Crystal & Symmetry & Case & Method & Theoretical VBM–CBM gap [eV] \\
\hline
Sr2Mg3O5 & Immm & - & HISS & 4.22 \\
NaInZrF6 & P312 & on the lattice of NaInTiF6 & HISS & 5.71 \\